DFT results

At the DFT-HSE06 level, Ca on Al's site next to Ca on Al's site in wurtzite AlN (P63mc) (charge 0, spin 1, about C1 symmetry, nucleus: Al with 4 N at 1.85 to 1.90 Å, 3.45 Å from the atom with the most spin) (remark: the isotropic part lacks core polarization) shows a ²⁷Al isotropic hyperfine coupling constant of -15.1 MHz and a b(²⁷Al) = (A_∥ − A_iso)/2 of 0.36 MHz. At the DD-PBE0 on HSE06 geometries level, Ga on Al's site next to Mg on Al's site in θ-Al2O3 (C2/m) (charge 0, spin 1/2, on the Al site with 4 O at a mean 1.77 Å and the Al site with 6 O at a mean 1.93 Å, about C1 symmetry, nucleus: Al with 6 O at 1.87 to 1.97 Å, 1.97 Å from the atom with the most spin) (remark: HSE06, which gave the structure, may spread the hole too far; the isotropic part lacks core polarization) shows a ²⁷Al isotropic hyperfine coupling constant of -15.2 MHz and a b(²⁷Al) = (A_∥ − A_iso)/2 of 1.16 MHz.